Calculated properties

We ran r²SCAN on the niobium aluminum carbide Nb5Al2C3 (space group R-3m, No. 166) and found that its formation energy is -0.62 eV per atom.
We ran r2SCAN+rVV10 with HSE06 band edges on P-3m1 BaMg2Bi2(0001) on top of P63/mmc molybdenum ditelluride (0001) and found that its valence offset (film less substrate) is 1.46 eV and its conduction offset (film less substrate) is 0.819 eV.
When R-3m KTbS2(10-14) on top of I4/mmm Cs2HgO2(101), coincidence cell 2 is calculated with r2SCAN+rVV10 with HSE06 band edges (remark: 4f levels left out), the valence offset (film less substrate) is 1.23 eV and the conduction offset (film less substrate) is 0.960 eV.
When C2/m aluminum niobate (20-1) deposited on Fd-3m silicon(110), coincidence cell 3 is calculated with r2SCAN+rVV10, the work of separation is 0.647 J/m², the shortest distance across is 1.74 Å and the interface dipole is -0.766 eV.
We ran r2SCAN+rVV10 with HSE06 band edges on Fm-3m hafnium oxide (111) on top of R-3m Ca2PI(0001) and found that its valence offset (film less substrate) is -1.89 eV and its conduction offset (film less substrate) is 1.22 eV.
We ran r2SCAN+rVV10 on Pnnm FeSe2(101) on I-42d CuInS2(101) and found that its work of separation is 0.497 J/m², its shortest distance across is 2.26 Å and its interface dipole is -0.369 eV.
We ran r2SCAN+rVV10 with HSE06 band edges on Pnma nickel germanide (001)/Cmcm thallium iodide (010) (remark: this method failed a lab check: a barrier's change between two metals on one substrate) and found that its electron barrier is 0.794 eV and its hole barrier is 1.46 eV.
When Pmc21 InGaN2(010) [wurtzite (10-10)] on top of P63/mmc tungsten diselenide (0001) is calculated with r2SCAN+rVV10 with HSE06 band edges, the valence offset (film less substrate) is -0.721 eV and the conduction offset (film less substrate) is -0.542 eV.
We ran r2SCAN+rVV10 with HSE06 band edges on Im-3m tantalum(110)/Pnma yttrium scandate (001) (remark: this method failed a lab check: a barrier's change between two metals on one substrate) and found that its electron barrier is 2.53 eV and its hole barrier is 3.77 eV.
We ran r2SCAN+rVV10 on Fm-3m hafnium oxide (110) deposited on R-3c neodymium aluminate (01-12) and found that its work of separation is 2.10 J/m², its shortest distance across is 1.97 Å and its interface dipole is 1.45 eV.
We ran r2SCAN+rVV10 on LaOBr on arsenene and found that its binding energy is 10.2 meV/Å², its spacing is 3.63 Å and its interface dipole is -0.101 eV.
We ran r²SCAN on kappa-phase Hf9W4B and found that its energy given off on taking up solid Mg is 0.04 eV per Mg atom and its mass that the first step takes up as Mg is 6.7 %.
We ran r2SCAN+rVV10 with HSE06 band edges on the vanadium(100)/single-layer bismuth telluride junction (remark: the sheet didn't stay whole; this method failed a lab check: a barrier's change between two contacts, against spectra) and found that its hole barrier is 1.13 eV.
When AlAs0.25Sb0.75/GaAs0.0625Sb0.9375 on InAs(110) is calculated with HSE06+SOC, the electron barrier from the first layer into the second is -0.390 eV, the hole barrier from the first layer into the second is -0.540 eV, the theoretical first layer's gap is 1.47 eV and the theoretical second layer's gap is 0.544 eV.
When R-3m antimony telluride (0001) on top of I41/a barium molybdate (101) is calculated with r2SCAN+rVV10 with HSE06 band edges, the valence offset (film less substrate) is 2.38 eV and the conduction offset (film less substrate) is -2.93 eV.
We ran r²SCAN on the yttrium/Cd2SeTe(001) contact and found that its interface energy is -3.37 J/m².
We ran r2SCAN+rVV10 with HSE06 band edges on I-4 boron arsenate (100) on top of P-4m2 InGaP2(112) [zincblende (110)] and found that its valence offset (film less substrate) is -5.02 eV and its conduction offset (film less substrate) is -0.0539 eV.
When Cu(111) on KBr(001) (rock salt structure) is calculated with r2SCAN+rVV10, the spacing is 2.95 Å.
We ran r2SCAN+rVV10 on P21/c Pt5Se4(001) deposited on I-42d zinc tin phosphide (110) and found that its shortest distance across is 2.33 Å and its interface dipole is 0.349 eV.
When HfSi2 on Cd2SeTe(110) is calculated with r²SCAN, the interface energy is 0.566 J/m².
When the zirconium iridium nitride Zr3IrN (space group Cmcm, No. 63) is calculated with r²SCAN, the energy given off on taking up solid Mg is 0.00 eV per Mg atom and the mass that the first step takes up as Mg is 0.0 %.
When P63/mmc AlTi4N3(0001) deposited on P63/mmc Ti2AlN(0001) is calculated with r2SCAN+rVV10, the work of separation is 5.44 J/m², the shortest distance across is 2.96 Å and the contact potential is 0.0117 eV.
We ran r2SCAN+rVV10 with HSE06 band edges on R-3m MgAl2Se4(0001) on top of Cmcm CsCuO(110) and found that its valence offset (film less substrate) is -1.20 eV and its conduction offset (film less substrate) is -1.43 eV.
When Bi2TeSe2 (R-3m) is measured, the formation enthalpy is -128 kJ/mol. We ran r2SCAN+D4 on skippenite (Bi2TeSe2) and found that its formation energy is -0.35 eV per atom.